DFT results

Task: estimate the PBEsol result for an Al dopant on a Si site (Al_{Si}) (next to 3 Co, 1 Ni and 1 Si) in CoHfNiSi2 [No. 12] (1-in-12 replacement).
Answer: DOS within ~0.4 eV of E_F 0.625 states/eV per atom

Task: estimate the PBE result for a neutral Zr vacancy in ZrTiSi2 [Pmc21] (32-atom cell, from the pure elements) (remark: doubtful: it includes the strain energy of another functional's geometry).
Answer: ΔE_f 3.4 eV

Task: estimate the PBE result for CaF8Mg3 [No. 221].
Answer: maximum zone-centre vibrational frequency of the computational cell 458.7 cm^-1

Task: estimate the PBE result for a sheet of TiSSe (remark: doubtful).
Answer: E_vac − E_F 5.4 eV

Q: What does PBEsol give for a neutral Li monovacancy (V_{Li}) (site 1 of 2) in Al2GaLi3O6 [No. 12] (48-site supercell) (remark: doubtful)?
A: The net spin magnetisation per cell is 0.457 μB and the maximum local spin moment is 0.050 μB.

Q: What does PBEsol+D3(BJ) give for a 2D slab of Br6GeMg [No. 146] (1-layer)?
A: The theoretical bandgap energy is 1.5 eV.

Q: What does HSE06 give for GeSi9Sn2 [No. 42] (remark: doubtful: it includes the strain energy of another functional's geometry)?
A: The E_mix (ref. SnSi3 and Si3Ge, both Fmm2) is 4.369 meV/atom.

Q: What does PET-MAD-S 1.6 (machine-learned potential) give for NaLi3AgCl3Br2 [Imm2]?
A: The maximum zone-centre vibrational frequency of the computational cell is 330.1 cm^-1.